Relaxed structures from a DFT study of N on O's site next to Ti on Hf's site in HfO2 (Pca21); at a 3-fold site of O

They can include metastable forms, forms that only their symmetry keeps from distorting, and reference structures, such as a clean host or a free molecule. Many lattices were held, and may come from another functional. Learned potentials proposed many of the starting structures, and made any amorphous part.

A supercell with the defect (31 Hf, 1 N, 63 O and 1 Ti atoms, charge +3), relaxed in r2SCAN:
96
Lattice="10.4922 0 0 0 5.0301 10.1176 5.2461 -10.0602 0" pbc="T T T"
Hf 8.049 -6.193 0.022
Hf 10.67 -3.878 0.026
Hf 2.782 -1.158 0.015
Hf 8.058 -1.202 0.025
O 4.021 -4.824 1.239
O 6.653 -0.161 1.234
O 4.026 0.252 1.235
O 6.643 -5.198 1.266
O 11.912 -5.232 1.268
O 9.284 -4.824 1.294
O 1.405 -0.183 1.277
O 9.272 0.201 1.275
O 5.968 -7.881 1.811
O 11.209 -7.87 1.793
O 8.59 -7.168 1.845
O 13.848 -7.19 1.784
O 5.948 -2.835 1.817
O 11.263 -2.852 1.879
O 8.578 -2.163 1.853
O 3.394 -2.129 1.868
Hf 5.151 -1.057 2.374
Hf 5.091 -6.192 2.511
Hf 7.686 -3.863 2.542
Hf 13.021 -3.869 2.45
Hf 10.326 -1.169 2.526
Hf 2.449 1.195 2.509
Hf 7.716 1.201 2.522
Hf 10.347 -6.175 2.552
O 6.512 -5.286 3.801
O 11.752 -5.036 3.818
O 3.903 -4.781 3.786
O 9.073 -4.826 3.828
O 1.223 -0.196 3.811
O 6.441 -0.202 3.778
O 3.872 0.089 3.775
O 9.083 0.192 3.805
O 12.407 -7.858 4.32
O 15.045 -7.169 4.334
O 6.999 -2.815 4.327
O 9.813 -7.189 4.351
O 9.852 -2.186 4.361
O 1.961 2.089 4.384
O 12.939 -2.659 4.53
Hf 8.05 -6.246 5.058
Hf 13.301 -6.189 5.056
Hf 5.474 -4.007 5.135
Hf 8.055 -1.186 5.054
Ti 2.696 -0.761 5.05
Hf 5.444 1.179 5.064
Hf 10.624 1.194 5.072
Hf 10.57 -3.905 5.153
N 3.71 -2.453 5.208
O 11.864 -5.274 6.327
O 6.633 -5.245 6.337
O 9.247 -4.868 6.341
O 6.665 -0.204 6.304
O 11.906 -0.17 6.326
O 3.993 0.181 6.287
O 9.278 0.166 6.328
O 14.493 -4.883 6.361
O 3.338 -2.265 6.593
O 8.581 -2.205 6.839
O 5.922 -2.86 6.863
O 11.212 -2.887 6.882
O 5.929 2.115 6.897
O 0.685 2.153 6.894
O 8.565 2.841 6.855
O 3.315 2.861 6.894
Hf 10.306 -6.246 7.616
Hf 15.552 -6.239 7.635
Hf 12.899 -3.976 7.617
Hf 7.684 -3.852 7.63
Hf 10.318 -1.185 7.594
Hf 5.138 -1.131 7.596
Hf 2.44 1.198 7.628
Hf 7.719 1.161 7.594
O 6.478 -0.204 8.849
O 3.857 0.179 8.822
O 6.452 -5.222 8.868
O 11.708 -5.236 8.852
O 14.317 -4.869 8.876
O 9.08 -4.84 8.852
O 11.712 -0.196 8.852
O 9.098 0.193 8.867
O 12.409 -2.847 9.335
O 4.502 -2.2 9.295
O 7.155 -2.851 9.413
O 9.77 -2.158 9.385
O 1.934 2.157 9.445
O 7.174 2.157 9.404
O 4.543 2.878 9.437
O 9.799 2.85 9.441
Hf 5.401 -3.857 10.116
Hf 10.665 -3.815 10.081
Hf 13.286 -1.176 10.093
Hf 5.433 1.186 10.11

A supercell with the defect (31 Hf, 1 N, 63 O and 1 Ti atoms, charge +3), relaxed in HSE06:
96
Lattice="10.4922 0 0 0 5.0301 10.1176 5.2461 -10.0602 0" pbc="T T T"
Hf 5.398 -8.882 0.005
Hf 8.048 -6.196 0.029
Hf 10.669 -3.874 0.033
Hf 5.433 -3.838 0.002
Hf 2.78 -1.162 0.023
Hf 8.058 -1.206 0.032
O 4.029 -4.831 1.244
O 6.66 -0.153 1.239
O 4.038 0.244 1.236
O 6.654 -5.186 1.271
O 11.923 -5.222 1.268
O 9.296 -4.835 1.298
O 1.415 -0.172 1.28
O 9.282 0.19 1.278
O 5.976 -7.87 1.8
O 11.219 -7.859 1.78
O 8.6 -7.178 1.832
O 13.857 -7.2 1.77
O 5.959 -2.821 1.802
O 8.59 -2.175 1.841
O 11.275 -2.841 1.868
O 3.406 -2.139 1.857
Hf 5.155 -1.052 2.373
Hf 5.091 -6.195 2.52
Hf 13.023 -3.87 2.452
Hf 10.328 -1.172 2.535
Hf 2.447 1.2 2.514
Hf 7.718 1.206 2.529
Hf 10.346 -6.179 2.557
Hf 7.685 -3.858 2.551
O 6.501 -5.275 3.806
O 11.74 -5.019 3.818
O 3.894 -4.79 3.791
O 9.061 -4.838 3.832
O 1.218 -0.192 3.818
O 6.429 -0.187 3.78
O 3.859 0.082 3.775
O 9.073 0.182 3.808
O 12.398 -7.844 4.306
O 9.803 -7.198 4.34
O 15.035 -7.181 4.322
O 6.99 -2.805 4.316
O 9.842 -2.199 4.349
O 1.949 2.101 4.368
O 12.966 -2.641 4.532
Hf 8.045 -6.25 5.064
Hf 13.302 -6.191 5.064
Hf 5.474 -4.001 5.145
Hf 8.053 -1.189 5.063
Ti 2.705 -0.761 5.055
Hf 5.445 1.186 5.072
Hf 10.626 1.195 5.079
Hf 10.558 -3.908 5.162
N 3.706 -2.446 5.214
O 11.869 -5.266 6.329
O 6.64 -5.231 6.339
O 9.252 -4.881 6.345
O 6.676 -0.193 6.308
O 11.922 -0.158 6.326
O 4.006 0.168 6.286
O 9.289 0.155 6.332
O 14.5 -4.891 6.365
O 3.337 -2.276 6.578
O 8.586 -2.216 6.827
O 8.573 2.831 6.842
O 11.212 -2.88 6.87
O 5.928 -2.85 6.856
O 5.938 2.127 6.886
O 0.692 2.166 6.881
O 3.323 2.848 6.88
Hf 10.302 -6.251 7.622
Hf 15.549 -6.242 7.642
Hf 12.892 -3.974 7.622
Hf 7.681 -3.847 7.64
Hf 10.317 -1.19 7.6
Hf 5.139 -1.131 7.604
Hf 2.437 1.201 7.635
Hf 7.719 1.166 7.601
O 3.843 0.168 8.824
O 6.436 -5.21 8.871
O 11.691 -5.221 8.853
O 9.064 -4.853 8.856
O 14.301 -4.881 8.878
O 6.464 -0.192 8.853
O 11.698 -0.185 8.855
O 9.084 0.182 8.871
O 12.397 -2.836 9.323
O 4.493 -2.209 9.285
O 7.144 -2.839 9.403
O 9.757 -2.169 9.372
O 1.922 2.169 9.433
O 7.163 2.17 9.392
O 9.787 2.839 9.429
O 4.532 2.866 9.424
Hf 10.664 -3.808 10.087
Hf 13.286 -1.181 10.096

A supercell with the defect (31 Hf, 1 N, 63 O and 1 Ti atoms, charge +3), relaxed in PBEsol:
96
Lattice="10.4922 0 0 0 5.0301 10.1176 5.2461 -10.0602 0" pbc="T T T"
Hf 8.051 -6.192 0.022
Hf 10.672 -3.878 0.026
Hf 2.783 -1.157 0.014
Hf 8.06 -1.202 0.024
O 4.021 -4.824 1.243
O 6.652 -0.16 1.237
O 4.024 0.255 1.239
O 6.642 -5.198 1.27
O 11.911 -5.234 1.273
O 9.283 -4.822 1.299
O 1.404 -0.184 1.282
O 9.271 0.202 1.279
O 5.969 -7.882 1.809
O 11.209 -7.872 1.791
O 8.591 -7.166 1.844
O 13.848 -7.19 1.781
O 5.949 -2.834 1.815
O 11.264 -2.853 1.874
O 8.58 -2.162 1.85
O 3.396 -2.128 1.86
Hf 13.021 -3.868 2.448
Hf 5.15 -1.054 2.374
Hf 5.089 -6.191 2.51
Hf 7.685 -3.863 2.54
Hf 10.327 -1.167 2.524
Hf 2.449 1.194 2.511
Hf 7.715 1.201 2.521
Hf 10.346 -6.174 2.551
O 6.513 -5.289 3.804
O 11.752 -5.034 3.823
O 3.902 -4.781 3.79
O 9.072 -4.825 3.833
O 1.224 -0.2 3.817
O 6.445 -0.204 3.783
O 3.878 0.092 3.78
O 9.086 0.194 3.809
O 12.406 -7.859 4.318
O 15.045 -7.168 4.333
O 7.001 -2.817 4.325
O 9.813 -7.187 4.351
O 9.851 -2.186 4.358
O 1.961 2.085 4.384
O 12.954 -2.657 4.516
Hf 8.049 -6.245 5.057
Hf 13.302 -6.186 5.052
Hf 5.475 -4.005 5.132
Hf 8.058 -1.185 5.051
Ti 2.7 -0.762 5.054
Hf 5.444 1.177 5.062
Hf 10.627 1.192 5.071
Hf 10.566 -3.906 5.154
N 3.714 -2.459 5.203
O 11.859 -5.278 6.331
O 6.63 -5.246 6.343
O 9.242 -4.868 6.346
O 6.667 -0.204 6.308
O 11.903 -0.171 6.333
O 3.994 0.181 6.294
O 9.277 0.168 6.333
O 14.488 -4.876 6.366
O 3.331 -2.262 6.572
O 8.583 -2.204 6.837
O 5.92 -2.858 6.859
O 11.212 -2.888 6.881
O 5.929 2.113 6.896
O 0.684 2.153 6.892
O 8.564 2.846 6.852
O 3.315 2.862 6.891
Hf 10.304 -6.247 7.613
Hf 15.549 -6.237 7.632
Hf 12.895 -3.98 7.617
Hf 7.68 -3.851 7.629
Hf 10.317 -1.184 7.594
Hf 5.14 -1.127 7.595
Hf 2.438 1.197 7.625
Hf 7.719 1.162 7.591
O 3.858 0.18 8.827
O 6.451 -5.221 8.873
O 11.708 -5.238 8.857
O 14.318 -4.867 8.881
O 9.081 -4.838 8.856
O 6.479 -0.203 8.854
O 11.713 -0.197 8.858
O 9.098 0.195 8.872
O 12.406 -2.847 9.332
O 4.499 -2.2 9.289
O 7.152 -2.85 9.411
O 9.768 -2.156 9.383
O 1.933 2.156 9.442
O 7.174 2.156 9.402
O 4.542 2.88 9.434
O 9.798 2.851 9.437
Hf 5.401 -3.857 10.115
Hf 10.666 -3.815 10.079
Hf 13.287 -1.176 10.091
Hf 5.433 1.188 10.109

A supercell with the defect (31 Hf, 1 N, 63 O and 1 Ti atoms, charge +3), relaxed in RPBE:
96
Lattice="10.4922 0 0 0 5.0301 10.1176 5.2461 -10.0602 0" pbc="T T T"
Hf 8.052 -6.19 0.015
Hf 10.672 -3.881 0.016
Hf 2.785 -1.155 0.005
Hf 8.061 -1.198 0.014
O 4.01 -4.815 1.229
O 6.641 -0.174 1.227
O 4.011 0.266 1.234
O 6.629 -5.214 1.259
O 11.896 -5.249 1.264
O 9.27 -4.808 1.289
O 1.392 -0.198 1.271
O 9.258 0.217 1.268
O 5.954 -7.899 1.829
O 11.192 -7.888 1.813
O 13.831 -7.174 1.805
O 5.921 -2.861 1.846
O 8.574 -7.149 1.868
O 11.242 -2.872 1.895
O 3.372 -2.111 1.882
O 8.557 -2.143 1.871
Hf 13.017 -3.867 2.44
Hf 5.144 -1.064 2.374
Hf 5.089 -6.189 2.503
Hf 10.346 -6.171 2.546
Hf 7.684 -3.865 2.531
Hf 10.325 -1.167 2.514
Hf 2.451 1.191 2.505
Hf 7.712 1.196 2.515
O 6.527 -5.301 3.794
O 11.768 -5.051 3.816
O 3.913 -4.767 3.776
O 9.086 -4.806 3.823
O 1.231 -0.208 3.801
O 6.451 -0.224 3.778
O 3.889 0.098 3.775
O 9.096 0.207 3.799
O 12.423 -7.881 4.341
O 7.008 -2.823 4.337
O 9.834 -7.168 4.372
O 15.064 -7.149 4.355
O 9.868 -2.165 4.377
O 1.984 2.066 4.41
O 12.927 -2.669 4.526
Hf 13.3 -6.186 5.044
Hf 8.058 -1.183 5.042
Ti 2.69 -0.76 5.042
Hf 8.054 -6.242 5.051
Hf 5.473 -4.005 5.117
Hf 10.579 -3.898 5.141
Hf 5.442 1.174 5.056
Hf 10.625 1.192 5.063
N 3.71 -2.453 5.196
O 6.621 -5.26 6.331
O 11.853 -5.286 6.322
O 9.237 -4.848 6.334
O 6.653 -0.217 6.297
O 11.89 -0.191 6.323
O 3.978 0.196 6.287
O 9.263 0.183 6.323
O 14.482 -4.869 6.353
O 3.334 -2.249 6.586
O 5.912 -2.873 6.871
O 11.208 -2.897 6.897
O 8.571 -2.186 6.854
O 5.912 2.095 6.919
O 11.162 2.132 6.913
O 3.299 2.885 6.915
O 8.548 2.862 6.875
Hf 10.309 -6.241 7.606
Hf 15.553 -6.236 7.623
Hf 12.903 -3.978 7.609
Hf 7.685 -3.853 7.618
Hf 10.317 -1.181 7.586
Hf 5.14 -1.128 7.586
Hf 2.441 1.194 7.617
Hf 7.719 1.16 7.585
O 11.729 -5.255 8.849
O 9.101 -4.822 8.846
O 6.495 -0.221 8.845
O 11.731 -0.212 8.846
O 3.874 0.193 8.817
O 6.471 -5.237 8.861
O 14.338 -4.852 8.869
O 9.115 0.208 8.861
O 12.425 -2.864 9.35
O 4.513 -2.187 9.305
O 7.17 -2.867 9.429
O 9.788 -2.139 9.404
O 7.193 2.136 9.428
O 1.955 2.135 9.466
O 4.564 2.9 9.458
O 9.82 2.871 9.46
Hf 5.405 -3.861 10.107
Hf 10.667 -3.821 10.074
Hf 13.288 -1.174 10.087
Hf 5.432 1.183 10.099
